{"formula": "Ti3Ta2NbC6", "sg": "P3m1", "case": "+1.6% biaxial strain in the (0001) plane", "xc": "PBE", "calculated band gap [eV]": 0.0}
{"formula": "ordered Sn0.5Si0.5O2", "sg": "P-3m1", "xc": "HSE06@PBE", "calculated band gap [eV]": 3.5}
{"formula": "Li2CdZnF6", "sg": "R3", "case": "-1.5% biaxial strain in the (11-20) plane", "xc": "PBE", "remark": "doubtful", "hole mass (harmonic mean over directions) [m_e]": 4.198}
{"formula": "SnGe4SeTe4", "sg": "Cm", "xc": "PET-OMAD-S (machine-learned potential)", "volume [Å³ per atom]": 26}
{"formula": "KYVO4", "sg": "Pbcm", "xc": "PBE+U", "volume [Å³ per atom]": 14}
{"formula": "InBN2", "sg": "P3m1", "xc": "PBEsol", "volume [Å³ per atom]": 10}
{"formula": "MoSi2-type OsAl2", "case": "-1.6% biaxial strain in the (001) plane", "expt.": "unstrained OsAl2 (MoSi2 type, I4/mmm): a = 3.162, c = 8.302 Å", "xc": "PBE", "lattice constant a [Å]": 3.133, "lattice constant c [Å]": 8.435, "density [g/cm³]": 9.796, "mean distance to the nearest neighbour [Å]": 2.598, "shortest distance from Os to its first shell of neighbours [Å]": 2.598, "longest distance from Os to its first shell of neighbours [Å]": 3.133}
{"formula": "Ga2AlAs3", "sg": "I-4m2", "xc": "PW91", "remark": "doubtful: it includes the strain energy of another functional's geometry", "formation energy [eV per atom]": -0.4}